According to DFT (r2SCAN), Cu3Te2 (P4mm) has a phonon-limited basal-plane resistivity at 300 K of 27.32 μΩ·cm, a ρph(300 K) along c of 44.52 μΩ·cm, a λ of 0.317 and a mean free path le of conduction electrons at 300 K of 6.862 nm.

According to HSE12+SOC, HfIrCu (Cmcm) has a calculated band gap of 0.0 eV.

At the DFT (r2SCAN) level, CdZn3S3Se (Pmm2) shows a unit cell dimension a of 3.931 Å, a b-axis lattice constant of 3.931 Å, a unit-cell edge length c of 11.24 Å, a ρ of 4.626 g/cc and an average nearest-neighbour interatomic distance of 2.385 Å.

According to DFT (r2SCAN), MgGe2Zn4O7 (R3m) has an average volume per atom of 13 A^3/atom.

According to PBEsol+DMFT, WCo2 (Immm) has a calculated band gap of 0.0 eV.

According to PBEsol+D3(BJ), Zn2GeSiSb4 (I-4) (remark: doubtful: the gap is so narrow that the bands may be crossed or inverted) has a calculated band gap of 0.1 eV.

According to r2SCAN+rVV10, Na2MoBr6 (R-3) has an average DOS within approximately ±0.2 eV of the Fermi level of 0.347 states/eV per atom, a spin polarization near EF of 100 % and a highest spin moment of any atom of 1.677 μ_B.

At the PET-MAD-S 1.6 (machine-learned potential) level, LiCu3 (Pmm2) (remark: without LO-TO splitting) shows an ω_max(Γ) of 436 cm^-1.